[r2SCAN meta-GGA] NiCu (space group P63/mmc), neutral Ni vacancy, 36-atom cell: spin polarisation near the Fermi level = -46.22 %, maximum atom-resolved spin moment = 0.510 Bohr magnetons
[r2SCAN meta-GGA] Mg₂STe (110) (space group #122), t_film = 4.3 Å: E_vac − E_CBM = 2.77 eV
[DFT (PBEsol)] SrPtWO₆ (strontium platinum tungsten oxide) (space group #149), (11-20) facet, t_film = 7.9 Å (remark: doubtful: a missing or small moment may come from starting with too little spin, or none): WF = 5.91 eV
[DFT (PBEsol)] Hf₆CuTe₂ (hafnium copper telluride) (space group #189): single-crystal elastic constant C33 = 183.4 GPa, single-crystal elastic constant C44 = 70.26 GPa, VRH Poisson's ratio = 0.293, vL (polycrystal) = 4.109 km/s, polycrystalline shear wave velocity = 2.223 km/s, elastic Debye temperature θD = 271.4 K
[r2SCAN meta-GGA] Pt₄GaSi (platinum gallium silicide) (space group #123), germanium-for-gallium substitution (GeGa), 1-in-4 replacement (remark: doubtful): density of states within about 0.4 eV of the Fermi energy = 0.241 states/eV per atom
[HSE06 hybrid DFT] Cd₃HgTe₄ (cadmium mercury telluride) (space group #121): theoretical width of the largest electronic gap close to EF = 1.143 eV, theoretical gap between the highest occupied and lowest unoccupied levels = 1.143 eV; vs experimental value: Cd0.75Hg0.25Te (alloy, F-43m): optical gap 1.15 eV (film, electrodeposited as x = 0.72, annealed at 300 C with Hg loss, optical absorption)
[PET-MAD-S 1.6 (machine-learned potential)] intermetallic Rh₂Cu₅ (space group #2), neutral copper vacancy (VCu) (next to 9 Cu and 3 Rh), supercell size: 28 atoms, chemical potential limit: Cu-rich: energy of formation = 1.39 eV
[r2SCAN meta-GGA] RbCuFCl₂ (space group #140): lattice parameter a = 7.434 angstrom, c lattice constant = 7.798 angstrom, volumetric mass density = 3.682 g/cm3, average distance from each atom to its closest neighbor = 2.329 angstrom, min. internuclear distance = 1.950 angstrom